Computed values

| Crystal | System | Functional | Remark | Carbon 1s ionisation energy referred to the adsorbate-free surface's vacuum level after calibration against a single measured line [eV] |
|---|---|---|---|---|
| hydroxylated α-cristobalite SiO2(101) (single silanols, 4.9 OH/nm²) | C atom (in a molecule with no bond to the surface; bonded to H and 2 C; one of 3 alike) of intact adsorbed pyridine, coverage 0.61 per nm² | HSE06 ΔSCF on r²SCAN+rVV10 geometries | its lab check passed, but had no case like this | 290.82 |